With DFT (PBEsol), we obtain for Mo$_{5}$Ni$_{2}$ (space group C2/m, #12) (at 3 GPa) an electronic density of states near the Fermi level (within about 0.2 eV) of 0.818 states/eV per atom. With optB88-vdW, we obtain for MnFe3Co2 (space group Pm) (remark: doubtful: it includes the strain energy of another functional's geometry) an enthalpy of formation of 0.1 eV per atom. Calculations on Mg$_{6}$TiO$_{8}$ (space group Fm-3m, #225) (+2% uniaxial strain parallel to [001]) with rigid-ion Morse (force field) yield a lowest q = 0 optical phonon frequency ν$_{opt}$ (minus sign if imaginary) of 148.8 1/cm. Calculations on Si$_{3}$Ge$_{5}$ (space group R3m, #160) (+3% biaxial strain in (0001), no Poisson relaxation) with DFT (PBEsol) (remark: doubtful: the gap is so narrow that the bands may be crossed or inverted) yield a computed min. direct gap of 0.115 eV. Calculations on Y$_{3}$MnAl$_{3}$Ga$_{2}$ (space group P-62m, #189) with r2SCAN meta-GGA yield a volume per atom of 20 Å³ per atom. With r2SCAN meta-GGA, we obtain for Ta$_{2}$VS$_{2}$Se$_{4}$ (space group P3m1, #156) a magnetization M of 0.3 μ_B/atom. Calculations on Be$_{4}$MgTe$_{5}$ (space group I-4m2, #119) with HSE06 hybrid DFT (remark: doubtful: it includes the strain energy of another functional's geometry) yield an enthalpy of formation of -0.6 eV per atom. Calculations on KNp$_{2}$S$_{6}$ (space group Immm, #71) with DFT-LDA yield a magnetization M of 0.8 μ_B/atom. Calculations on Cs$_{5}$AgO$_{2}$Te (space group P4/mmm, #123) with GAM yield an electron band mass of 0.47 m0. With MS-PBEl, we obtain for Ta$_{2}$Ti$_{3}$Si$_{4}$ (space group P2$_{1}$/c, #14) (remark: doubtful: it includes the strain energy of another functional's geometry) an enthalpy of formation of -0.7 eV per atom. Calculations on CuSnBi (space group I4mm, #107) with DFT-LDA yield a volume per atom of 22 Å³ per atom. With PBEsol+DMFT, we obtain for Nb$_{4}$ZrC$_{4}$ (space group I4/m, #87) a computed energy gap of 0.0 eV. Calculations on RuSn$_{4}$ (space group P3$_{1}$21, #152) with PET-OMat-S (machine-learned potential) yield a volume per atom of 24 Å³ per atom. Calculations on Ba$_{4}$PdCuZn$_{2}$ (space group P-6m2, #187) with r2SCAN+D3(BJ) yield an enthalpy of formation of -0.2 eV per atom. Calculations on Nb$_{2}$MoWSe$_{8}$ (space group Pm, #6) (+2% equibiaxial strain in (001)) with MVS (remark: doubtful: the cells may differ in a second way, such as a distortion that only some of them made, so their differences needn't come from the stated change) yield a reflectance R at λ = 589 nm of 35.02 %, a real part of the complex refractive index at 589 nm of 3.751, an extinction coefficient k at 589 nm of 0.720, a real part of the complex refractive index at 193 nm of 1.713 and an extinction coefficient k at 193 nm of 2.153. Calculations on FeHf$_{2}$Si$_{2}$ (space group Immm, #71) with DFT (PBEsol) yield an elastic Debye temperature θ$_{D}$ of 449.6 K. Calculations on BaLa$_{2}$FeO$_{6}$ (space group R-3, #148) with r2SCAN meta-GGA yield a volume per atom of 15 Å³ per atom. With r2SCAN meta-GGA, we obtain for Pb$_{3}$Fe$_{2}$O$_{4}$Cl$_{2}$ (space group I4/mmm, #139) a magnetization M of 0.7 μ_B/atom. With DFT (PBEsol), we obtain for CdVF$_{6}$ (space group Fm-3m, #225) (AFM, alternating (111) planes) a volume per atom of 17 Å³ per atom. With DFT (PBEsol), we obtain for Cu$_{5}$In$_{2}$ (space group Cccm, #66) a volume per atom of 14 Å³ per atom. Calculations on ScAg$_{2}$Zn (space group Fm-3m, #225) with PET-MAD-S 1.6 (machine-learned potential) yield a bulk modulus B$_{0}$ of 91 GPa. Calculations on stannite-type CuMn$_{2}$InSe$_{4}$ (space group I-42m, #121) with PBEsol+U yield a largest atomic spin magnetic moment of 4.509 μB. Calculations on SnSi4C (space group P3m1) with DFT-LDA yield an electronic density of states near the Fermi level (within about 0.4 eV) of 0.249 states/eV per atom. With optPBE-vdW, we obtain for RuNi$_{3}$Cu$_{3}$Al (space group R3m, #160) an electronic density of states near the Fermi level (within about 0.2 eV) of 0.929 states/eV per atom.